Simulation summary

PtErF₇ (P2₁/c)
functional: DFT (r2SCAN)
per-atom electron population of the occupied Er(5d) states: 0.9
occupied Er 5d band center relative to the valence band maximum: -4.08 eV
per-atom electron population of the occupied Pt(5d) states: 7.3
occupied Pt 5d band center relative to the valence band maximum: -3.23 eV
per-atom electron population of the occupied F(2p) states: 5.5
occupied F 2p band center relative to the valence band maximum: -3.39 eV

Ga₈Pt₂Co₃ (Cmmm)
functional: DFT (r2SCAN)
per-atom electron population of the occupied Co(3d) states: 8.0
occupied Co 3d band center relative to the Fermi level: -1.64 eV
per-atom electron population of the occupied Pt(5d) states: 9.0
occupied Pt 5d band center relative to the Fermi level: -4.11 eV
per-atom electron population of the occupied Ga(4s) states: 1.1
occupied Ga 4s band center relative to the Fermi level: -7.16 eV

Ba₄OI₆ (P6₃mc)
functional: r2SCAN+rVV10
per-atom electron population of the occupied Ba(5p) states: 6.0
occupied Ba 5p band center relative to the valence band maximum: -11.60 eV
per-atom electron population of the occupied O(2p) states: 5.5
occupied O 2p band center relative to the valence band maximum: -0.74 eV
per-atom electron population of the occupied I(5p) states: 5.7
occupied I 5p band center relative to the valence band maximum: -1.17 eV

RhCr₂Te₄ (Fdd2)
functional: DFT (r2SCAN)
per-atom electron population of the occupied Cr(3d) states: 4.9
occupied Cr 3d band center relative to the Fermi level: -2.37 eV
per-atom electron population of the occupied Rh(4d) states: 8.4
occupied Rh 4d band center relative to the Fermi level: -2.91 eV
per-atom electron population of the occupied Te(5s) states: 1.8
occupied Te 5s band center relative to the Fermi level: -11.87 eV

Hf4GaC2Bi (P-6m2)
functional: DFT (r2SCAN)
per-atom electron population of the occupied Hf(5d) states: 3.0
per-atom electron population of the occupied Ga(4s) states: 1.2
occupied Ga 4s band center relative to the Fermi level: -6.05 eV
per-atom electron population of the occupied Ga(4p) states: 2.2
occupied Ga 4p band center relative to the Fermi level: -2.26 eV
per-atom electron population of the occupied C(2p) states: 3.3

Sr₃RhCmO₆ (R3̄c)
functional: DFT (r2SCAN)
per-atom electron population of the occupied Rh(4d) states: 7.3
occupied Rh 4d band center relative to the valence band maximum: -2.61 eV
number of electrons in occupied 6d states per curium atom: 1.3
centre of the filled Cm 6d band with respect to the valence band maximum: -3.58 eV
number of electrons in occupied 5f states per curium atom: 7.1
centre of the filled Cm 5f band with respect to the valence band maximum: -1.39 eV

Ga₃In₆Br₁₄ (P3)
functional: r2SCAN+rVV10
per-atom electron population of the occupied Br(4p) states: 5.3
occupied Br 4p band center relative to the valence band maximum: -3.38 eV

Ru₅Ta₂B₂P (P4/mbm)
functional: DFT (r2SCAN)
per-atom electron population of the occupied P(3p) states: 3.3
occupied P 3p band center relative to the Fermi level: -5.84 eV

K₂Al₂O₇H₆ (Aea2)
functional: DFT (r2SCAN)
per-atom electron population of the occupied H(1s) states: 0.3
occupied H 1s band center relative to the valence band maximum: -5.27 eV

AlSeO₄F (C2/c)
functional: DFT (r2SCAN)
per-atom electron population of the occupied Al(3p) states: 0.7
occupied Al 3p band center relative to the valence band maximum: -5.34 eV
per-atom electron population of the occupied Se(4p) states: 1.4
occupied Se 4p band center relative to the valence band maximum: -5.76 eV
per-atom electron population of the occupied O(2p) states: 4.9
occupied O 2p band center relative to the valence band maximum: -2.44 eV

potassium iodide (KI) (Fm3̄m)
functional: r2SCAN+rVV10
per-atom electron population of the occupied K(3p) states: 6.0
occupied K 3p band center relative to the valence band maximum: -12.25 eV
per-atom electron population of the occupied I(5p) states: 5.7
occupied I 5p band center relative to the valence band maximum: -0.58 eV

Cs3AmF8 (I4/mmm)
functional: DFT (r2SCAN)
per-atom electron population of the occupied Cs(5p) states: 5.9
occupied Cs 5p band center relative to the valence band maximum: -5.16 eV
per-atom electron population of the occupied Am(6d) states: 1.1
occupied Am 6d band center relative to the valence band maximum: -3.06 eV
per-atom electron population of the occupied Am(5f) states: 5.5
occupied Am 5f band center relative to the valence band maximum: -1.72 eV

InCuRu₂Sc₄ (R3̄m)
functional: DFT (r2SCAN)
per-atom electron population of the occupied Sc(3d) states: 1.8
occupied Sc 3d band center relative to the Fermi level: -1.98 eV
per-atom electron population of the occupied Ru(4d) states: 7.5
occupied Ru 4d band center relative to the Fermi level: -2.02 eV
per-atom electron population of the occupied Cu(3d) states: 9.7
occupied Cu 3d band center relative to the Fermi level: -3.39 eV

RhFeCa₂O₆ (P1̄)
functional: r2SCAN+U
per-atom electron population of the occupied Fe(3d) states: 5.7
occupied Fe 3d band center relative to the Fermi level: -6.05 eV
per-atom electron population of the occupied Rh(4d) states: 6.7
occupied Rh 4d band center relative to the Fermi level: -4.29 eV
per-atom electron population of the occupied O(2p) states: 5.1
occupied O 2p band center relative to the Fermi level: -3.12 eV

Ca3P3N7 (P2/c)
functional: DFT (r2SCAN)
per-atom electron population of the occupied P(3p) states: 1.4
occupied P 3p band center relative to the valence band maximum: -6.83 eV
per-atom electron population of the occupied N(2p) states: 4.5
occupied N 2p band center relative to the valence band maximum: -3.25 eV

TaCu₂LaRa₂O₈ (P4/mmm)
functional: r2SCAN+U
per-atom electron population of the occupied La(5d) states: 1.2
occupied La 5d band center relative to the valence band maximum: -2.61 eV
per-atom electron population of the occupied La(4f) states: 0.2
occupied La 4f band center relative to the valence band maximum: -1.37 eV
per-atom electron population of the occupied Cu(3d) states: 9.3
occupied Cu 3d band center relative to the valence band maximum: -3.54 eV

ThRb₂CsI₈ (P2/m)
functional: r2SCAN+rVV10
per-atom electron population of the occupied Cs(5p) states: 6.0
occupied Cs 5p band center relative to the Fermi level: -8.69 eV
per-atom electron population of the occupied Rb(4p) states: 6.0
occupied Rb 4p band center relative to the Fermi level: -11.20 eV
per-atom electron population of the occupied Th(6d) states: 2.3
per-atom electron population of the occupied Th(5f) states: 0.6

AgSr₂GeSi₂ (Fmmm)
functional: DFT (r2SCAN)
per-atom electron population of the occupied Ag(4d) states: 9.8
occupied Ag 4d band center relative to the Fermi level: -5.60 eV
per-atom electron population of the occupied Ge(4s) states: 1.5
occupied Ge 4s band center relative to the Fermi level: -8.98 eV
per-atom electron population of the occupied Ge(4p) states: 3.5
occupied Ge 4p band center relative to the Fermi level: -2.82 eV

CeLiOTe (P4/nmm)
functional: DFT (r2SCAN)
per-atom electron population of the occupied Ce(5d) states: 1.3
occupied Ce 5d band center relative to the valence band maximum: -4.64 eV
per-atom electron population of the occupied Ce(4f) states: 1.2
occupied Ce 4f band center relative to the valence band maximum: -0.40 eV
per-atom electron population of the occupied O(2p) states: 4.7
occupied O 2p band center relative to the valence band maximum: -4.61 eV

Zr₅Ge₃Si (P6₃/mcm)
functional: DFT (r2SCAN)
per-atom electron population of the occupied Si(3p) states: 2.8
occupied Si 3p band center relative to the Fermi level: -3.04 eV

ScZrIn (P63/mmc)
functional: DFT (r2SCAN)
per-atom electron population of the occupied In(5p) states: 2.7
occupied In 5p band center relative to the Fermi level: -1.88 eV

Cs3Y2USe6 (C2/m)
functional: r2SCAN+rVV10
per-atom electron population of the occupied Se(4p) states: 4.9
occupied Se 4p band center relative to the valence band maximum: -3.36 eV

Fe₃CoBi₄O₁₂ (P1)
functional: r2SCAN+U
per-atom electron population of the occupied Fe(3d) states: 5.7
occupied Fe 3d band center relative to the valence band maximum: -5.25 eV
per-atom electron population of the occupied O(2p) states: 5.1
occupied O 2p band center relative to the valence band maximum: -2.64 eV

In₇AuSr₂ (P4mm)
functional: DFT (r2SCAN)
per-atom electron population of the occupied Au(5d) states: 9.6
occupied Au 5d band center relative to the Fermi level: -4.91 eV
per-atom electron population of the occupied In(5s) states: 1.2
occupied In 5s band center relative to the Fermi level: -5.69 eV
per-atom electron population of the occupied In(5p) states: 2.3
occupied In 5p band center relative to the Fermi level: -2.99 eV

SnCrAlO₆ (P4₂nm)
functional: r2SCAN+U
per-atom electron population of the occupied Sn(5p) states: 0.8
occupied Sn 5p band center relative to the Fermi level: -4.65 eV
per-atom electron population of the occupied O(2p) states: 4.9
occupied O 2p band center relative to the Fermi level: -3.21 eV

Sr₃Ca₂P₃O₁₂F (P1)
functional: DFT (r2SCAN)
per-atom electron population of the occupied P(3p) states: 1.0
occupied P 3p band center relative to the valence band maximum: -4.53 eV
per-atom electron population of the occupied O(2p) states: 5.1
occupied O 2p band center relative to the valence band maximum: -2.21 eV
per-atom electron population of the occupied F(2p) states: 5.8
occupied F 2p band center relative to the valence band maximum: -2.53 eV

GdTlP₄O₁₂ (C2/c)
functional: DFT (r2SCAN)
per-atom electron population of the occupied Gd(4f) states: 7.0
occupied Gd 4f band center relative to the valence band maximum: -2.13 eV
per-atom electron population of the occupied P(3p) states: 1.1
occupied P 3p band center relative to the valence band maximum: -5.86 eV
per-atom electron population of the occupied O(2p) states: 5.0
occupied O 2p band center relative to the valence band maximum: -2.95 eV

Na3Cd2NpSe6 (C2/m)
functional: r2SCAN+rVV10
per-atom electron population of the occupied Cd(4d) states: 10
occupied Cd 4d band center relative to the valence band maximum: -7.90 eV
per-atom electron population of the occupied Np(6d) states: 2.5
per-atom electron population of the occupied Np(5f) states: 4.0
occupied Np 5f band center relative to the valence band maximum: -1.07 eV
per-atom electron population of the occupied Se(4p) states: 4.9

AlPd₃Mg₂ (Cmmm)
functional: DFT (r2SCAN)
per-atom electron population of the occupied Pd(4d) states: 9.5
occupied Pd 4d band center relative to the Fermi level: -3.53 eV
per-atom electron population of the occupied Al(3p) states: 2.5
occupied Al 3p band center relative to the Fermi level: -3.66 eV

Mn2Co4GaAl (P4/mmm)
functional: DFT (r2SCAN)
per-atom electron population of the occupied Ga(4p) states: 2.7
occupied Ga 4p band center relative to the Fermi level: -3.63 eV
per-atom electron population of the occupied Al(3p) states: 2.6
occupied Al 3p band center relative to the Fermi level: -3.50 eV

AuNiTa (C2/m)
functional: DFT (r2SCAN)
per-atom electron population of the occupied Ta(5d) states: 4.1
occupied Ta 5d band center relative to the Fermi level: -3.03 eV
per-atom electron population of the occupied Ni(3d) states: 8.8
occupied Ni 3d band center relative to the Fermi level: -2.36 eV
per-atom electron population of the occupied Au(5d) states: 9.5
occupied Au 5d band center relative to the Fermi level: -5.71 eV

Pd₃FeAg₃O₈ (C2/m)
functional: r2SCAN+U
per-atom electron population of the occupied O(2p) states: 4.9
occupied O 2p band center relative to the Fermi level: -4.94 eV